| compound | symmetry | system | functional | result |
|---|---|---|---|---|
| Mg2Pd3As2 | C2/m | neutral V_As defect, 28-atom supercell | HSE06 hybrid DFT | electronic DOS in a window of about ±0.4 eV centered on the Fermi energy 0.300 states/eV per atom |
| MgCrPd6 | Pmmm | - | GGA-PBEsol | electronic DOS in a window of about ±0.4 eV centered on the Fermi energy 0.984 states/eV per atom; maximum atom-resolved spin moment 2.807 μB |